Computed values

## orthorhombic CdInAsTe [Pmn2_1]
HSE results
calculated E_gap: 0.75 eV